[r2SCAN meta-GGA] amorphous InGaZnO4 with a low mass density of 5.53 g cm⁻³, Zn atom (bonded to 4 O; 3.61 Å from the defect) at an O vacancy (charge +2; the missing O was bonded to 2 In and 1 Ga; nearest metals In at 2.1 Å, In at 2.5 Å, Ga at 2.6 Å, Ga at 3.2 Å and Zn at 3.6 Å) (remark: not checked against measurements; a learned potential made the glass; includes a lasting rearrangement of the glass; without the cell's charged background, about 0.2 eV higher per unit of positive charge; with the core hole its sign may differ): initial-state Zn 1s binding-energy shift (relative to its element's mean in the defect-free film) = -0.51 eV, initial-state Zn 1s binding-energy shift (relative to the same atom without the defect) = -0.09 eV
[r2SCAN meta-GGA] a-InGaZnO (In:Ga:Zn = 2:1:3), Zn atom (bonded to 4 O; 2.59 Å from the defect) at interstitial H (charge -1; as a hydroxyl; nearest metals Ga at 2.4 Å, Zn at 2.5 Å, Zn at 2.5 Å, In at 2.5 Å and Zn at 2.6 Å) (remark: not checked against measurements; a learned potential made the glass; it may ionize in a larger cell; metals trap two of the electrons, and in HSE06 such forms are almost never as stable as charge +1; includes a lasting rearrangement of the glass; without the cell's charged background, about 0.2 eV higher per unit of positive charge; with the core hole its sign may differ): initial-state Zn 1s binding-energy shift (relative to its element's mean in the defect-free film) = 0.00 eV, initial-state Zn 1s binding-energy shift (relative to the same atom without the defect) = 0.11 eV
[r2SCAN meta-GGA] a-InGaZnO (In:Ga:Zn = 5:1:3), Zn atom (bonded to 5 O; to 4 O without the defect; 3.66 Å from the defect) at an O vacancy holding one H (charge +1; as H on metal; the missing O was bonded to 3 In and 1 Zn; nearest metals Zn at 1.6 Å, In at 2.1 Å, In at 2.6 Å, Zn at 3.0 Å and In at 3.0 Å) (remark: not checked against measurements; a learned potential made the glass; without the cell's charged background, about 0.2 eV higher per unit of positive charge; with the core hole its sign may differ): initial-state Zn 1s binding-energy shift (relative to its element's mean in the defect-free film) = 0.20 eV, initial-state Zn 1s binding-energy shift (relative to the same atom without the defect) = -0.05 eV
[r2SCAN meta-GGA] a-InGaZnO (In:Ga:Zn = 4:2:3), Zn atom (bonded to 5 O; to 4 O without the defect; 2.48 Å from the defect) at interstitial H (charge +1; as a hydroxyl; nearest metals Zn at 2.5 Å, Zn at 2.5 Å, In at 2.5 Å, Ga at 2.8 Å and Ga at 2.8 Å) (remark: not checked against measurements; a learned potential made the glass; without the cell's charged background, about 0.2 eV higher per unit of positive charge; with the core hole its sign may differ): initial-state Zn 1s binding-energy shift (relative to its element's mean in the defect-free film) = -0.06 eV, initial-state Zn 1s binding-energy shift (relative to the same atom without the defect) = 0.13 eV
[r2SCAN meta-GGA] a-InGaZnO (In:Ga:Zn = 1:1:4), Zn atom (bonded to 4 O; 3.61 Å from the defect) at interstitial H (charge -1; as H on metal; nearest metals Zn at 1.7 Å, In at 2.0 Å, Zn at 2.4 Å, Zn at 3.1 Å and Ga at 3.3 Å) (remark: not checked against measurements; a learned potential made the glass; usually not the lowest form at this charge; without the cell's charged background, about 0.2 eV higher per unit of positive charge; with the core hole its sign may differ): initial-state Zn 1s binding-energy shift (relative to its element's mean in the defect-free film) = 0.29 eV, initial-state Zn 1s binding-energy shift (relative to the same atom without the defect) = 0.03 eV
[r2SCAN meta-GGA] amorphous Ga-Zn oxide (Ga:Zn = 1:5), Zn atom (bonded to 4 O; 3.61 Å from the defect) at an O vacancy (charge +2; the missing O was bonded to 4 Zn; nearest metals Zn at 1.9 Å, Zn at 2.4 Å, Zn at 2.7 Å, Zn at 2.8 Å and Ga at 3.1 Å) (remark: not checked against measurements; a learned potential made the glass; includes a lasting rearrangement of the glass; without the cell's charged background, about 0.2 eV higher per unit of positive charge; with the core hole its sign may differ): initial-state Zn 1s binding-energy shift (relative to its element's mean in the defect-free film) = 0.23 eV, initial-state Zn 1s binding-energy shift (relative to the same atom without the defect) = 0.09 eV
[r2SCAN meta-GGA] indium zinc oxide (amorphous, 1 In per 5 Zn), Zn atom (bonded to 4 O; 3.07 Å from the defect) at an O vacancy (charge +2; the missing O was bonded to 4 Zn; nearest metals Zn at 1.9 Å, Zn at 2.3 Å, Zn at 2.3 Å, Zn at 2.6 Å and Zn at 3.1 Å) (remark: not checked against measurements; a learned potential made the glass; without the cell's charged background, about 0.2 eV higher per unit of positive charge; with the core hole its sign may differ): initial-state Zn 1s binding-energy shift (relative to its element's mean in the defect-free film) = -0.08 eV, initial-state Zn 1s binding-energy shift (relative to the same atom without the defect) = 0.35 eV
[r2SCAN meta-GGA] a-InGaZnO (In:Ga:Zn = 1:1:2), Zn atom (bonded to 4 O; 3.62 Å from the defect) at an O vacancy (charge +2; the missing O was bonded to 1 Ga and 2 Zn; nearest metals Zn at 2.4 Å, Zn at 2.5 Å, Ga at 3.0 Å, Zn at 3.6 Å and Zn at 3.6 Å) (remark: not checked against measurements; a learned potential made the glass; without the cell's charged background, about 0.2 eV higher per unit of positive charge; with the core hole its sign may differ): initial-state Zn 1s binding-energy shift (relative to its element's mean in the defect-free film) = 0.27 eV, initial-state Zn 1s binding-energy shift (relative to the same atom without the defect) = 0.03 eV
[r2SCAN meta-GGA] amorphous In-Ga-Zn oxide (In:Ga:Zn = 1:3:6), Zn atom (bonded to 4 O; 3.12 Å from the defect) at interstitial H (charge -1; as a hydroxyl; nearest metals Ga at 2.3 Å, Zn at 2.4 Å, Zn at 2.5 Å, Zn at 2.6 Å and Zn at 2.6 Å) (remark: not checked against measurements; a learned potential made the glass; metals trap two of the electrons, and in HSE06 such forms are almost never as stable as charge +1; includes a lasting rearrangement of the glass; without the cell's charged background, about 0.2 eV higher per unit of positive charge; with the core hole its sign may differ): initial-state Zn 1s binding-energy shift (relative to its element's mean in the defect-free film) = -0.34 eV, initial-state Zn 1s binding-energy shift (relative to the same atom without the defect) = -0.22 eV
[r2SCAN meta-GGA] gallium zinc oxide (amorphous, 1 Ga per 2 Zn), Zn atom (bonded to 4 O; 3.83 Å from the defect) at an O vacancy (charge 0; the missing O was bonded to 2 Ga and 1 Zn; nearest metals Ga at 1.5 Å, Ga at 1.6 Å, Zn at 2.0 Å, Zn at 2.7 Å and Zn at 3.6 Å) (remark: not checked against measurements; a learned potential made the glass; with the core hole its sign may differ): initial-state Zn 1s binding-energy shift (relative to its element's mean in the defect-free film) = 0.21 eV, initial-state Zn 1s binding-energy shift (relative to the same atom without the defect) = -0.02 eV
[r2SCAN meta-GGA] amorphous In-Zn oxide (In:Zn = 1:3), Zn atom (neighbours O at 1.97, 2.02 and 2.07 Å; H at 1.66 Å; nearest metal Zn at 2.60 Å; 1.66 Å from the defect) at interstitial H (charge -1; as H on metal; nearest metals Zn at 1.7 Å, Zn at 1.7 Å, Zn at 2.9 Å, In at 2.9 Å and Zn at 3.1 Å) (remark: not checked against measurements; a learned potential made the glass; usually not the lowest form at this charge; without the cell's charged background, about 0.2 eV higher per unit of positive charge; with the core hole its sign may differ): initial-state Zn 1s binding-energy shift (relative to its element's mean in the defect-free film) = 0.60 eV, initial-state Zn 1s binding-energy shift (relative to the same atom without the defect) = 0.38 eV
[r2SCAN meta-GGA] a-InGaZnO (In:Ga:Zn = 3:1:2), Zn atom (bonded to 3 O; to 4 O without the defect; 2.43 Å from the defect) at an O vacancy holding one H (charge -1; as H on metal; the missing O was bonded to 1 In, 1 Ga and 2 Zn; nearest metals Zn at 1.9 Å, Ga at 1.9 Å, Zn at 2.4 Å, In at 3.2 Å and Ga at 3.4 Å) (remark: not checked against measurements; a learned potential made the glass; it may ionize in a larger cell; metals trap two of the electrons, and in HSE06 such forms are almost never as stable as charge +1; without the cell's charged background, about 0.2 eV higher per unit of positive charge; with the core hole its sign may differ): initial-state Zn 1s binding-energy shift (relative to its element's mean in the defect-free film) = 0.82 eV, initial-state Zn 1s binding-energy shift (relative to the same atom without the defect) = 0.67 eV
[r2SCAN meta-GGA] amorphous In-Ga-Zn oxide (In:Ga:Zn = 1:2:1), Zn atom (bonded to 5 O; to 4 O without the defect; 3.73 Å from the defect) at interstitial H (charge -1; as H on metal; nearest metals Ga at 1.7 Å, Zn at 1.7 Å, Ga at 2.5 Å, Zn at 2.7 Å and Ga at 3.0 Å) (remark: not checked against measurements; a learned potential made the glass; usually not the lowest form at this charge; includes a lasting rearrangement of the glass; without the cell's charged background, about 0.2 eV higher per unit of positive charge; with the core hole its sign may differ): initial-state Zn 1s binding-energy shift (relative to its element's mean in the defect-free film) = 0.12 eV, initial-state Zn 1s binding-energy shift (relative to the same atom without the defect) = 0.20 eV
[r2SCAN meta-GGA] a-InGaZnO (In:Ga:Zn = 1:3:2), Zn atom (bonded to 5 O; 3.38 Å from the defect) at interstitial H (charge -1; as H on metal; nearest metals Ga at 1.6 Å, Zn at 2.0 Å, Ga at 2.6 Å, Ga at 2.9 Å and Ga at 3.0 Å) (remark: not checked against measurements; a learned potential made the glass; usually not the lowest form at this charge; without the cell's charged background, about 0.2 eV higher per unit of positive charge; with the core hole its sign may differ): initial-state Zn 1s binding-energy shift (relative to its element's mean in the defect-free film) = -0.43 eV, initial-state Zn 1s binding-energy shift (relative to the same atom without the defect) = 0.09 eV
[r2SCAN meta-GGA] a-InGaZnO (In:Ga:Zn = 2:1:1), Zn atom (bonded to 4 O; 3.80 Å from the defect) at an O vacancy (charge +2; the missing O was bonded to 3 In; nearest metals In at 2.2 Å, In at 2.5 Å, Ga at 2.7 Å, Zn at 2.7 Å and Zn at 2.8 Å) (remark: not checked against measurements; a learned potential made the glass; includes a lasting rearrangement of the glass; without the cell's charged background, about 0.2 eV higher per unit of positive charge; with the core hole its sign may differ): initial-state Zn 1s binding-energy shift (relative to its element's mean in the defect-free film) = -0.42 eV, initial-state Zn 1s binding-energy shift (relative to the same atom without the defect) = 0.19 eV
[r2SCAN meta-GGA] amorphous In-Ga-Zn oxide (In:Ga:Zn = 2:1:2), Zn atom (bonded to 5 O; to 4 O without the defect; 2.70 Å from the defect) at interstitial H (charge -1; as a hydroxyl; nearest metals Ga at 2.3 Å, In at 2.4 Å, In at 2.6 Å, Zn at 2.7 Å and In at 2.9 Å) (remark: not checked against measurements; a learned potential made the glass; metals trap two of the electrons, and in HSE06 such forms are almost never as stable as charge +1; without the cell's charged background, about 0.2 eV higher per unit of positive charge; with the core hole its sign may differ): initial-state Zn 1s binding-energy shift (relative to its element's mean in the defect-free film) = 0.21 eV, initial-state Zn 1s binding-energy shift (relative to the same atom without the defect) = -0.20 eV